First-principles data

formula; space group; theory; calculated Eg [eV]
Al2GaP2As; #119; HSE06@PBE; 2.19